Simulation summary

[LAK] K4Au2PBi in Amm2, +2% uniaxial strain along [100]: calculated electronic band gap = 1.30 eV